DFT results

1. ε-InSe, nickel substitutional on indium (site 2 of 2), 1-in-16 replacement: r²SCAN+rVV10 total spin moment m_s of the cell 1 Bohr magnetons, highest spin moment of any atom 0.881 Bohr magnetons
2. HfSn₃O₈ (hafnium tin oxide) (space group #3), neutral hydrogen interstitial, supercell size: 24 atoms, reference: pure elements: r²SCAN+D3(BJ) formation energy E_f 1.60 eV
3. Hf₂GeN (space group #194), oxygen substitutional on nitrogen, 1-in-8 replacement: PBEsol substitution energy E_sub -0.50 eV
4. SrAs3 (space group C2/m): r²SCAN E_form -0.74 eV/atom